Calculations on Cr3IrN (Pm-3m) with r²SCAN yield a formation enthalpy of -0.35 eV atom⁻¹.
With r2SCAN+U, we obtain for VZr<sub>2</sub>NaF<sub>11</sub> (C2/m) a formation enthalpy of -3.74 eV atom⁻¹.
Calculations on Ba2ScO3F (I4mm) with r²SCAN yield a formation enthalpy of -3.54 eV atom⁻¹.
With r²SCAN, we obtain for Al<sub>2</sub>GaN<sub>3</sub> (Cm) a formation enthalpy of -1.30 eV atom⁻¹.
Calculations on MgSn2O5 (Cmcm) with r²SCAN yield a formation enthalpy of -2.09 eV atom⁻¹.
Calculations on CaNiP2O7 (P-1, #2) with r2SCAN+U yield a formation enthalpy of -2.60 eV atom⁻¹.
Calculations on FeSr<sub>2</sub>TeO<sub>6</sub> (P-1) with r2SCAN+U yield a formation enthalpy of -2.29 eV atom⁻¹.
With r²SCAN, we obtain for ZnAg<sub>2</sub>O<sub>4</sub> (I4<sub>1</sub>/a) a formation enthalpy of -0.45 eV atom⁻¹.